formula & functional & energy difference ΔE with respect to the starting configuration [eV] \\
\hline
Si: silicon with 1 C and 2 Si added, in charge state +2, structure 942ce4 & PBEsol & 0.22 \\
HfO2: the (−111) surface of monoclinic HfO2 with 1 Cl, 1 O and 3 H added, structure e997e5 & PBEsol & 0.02 \\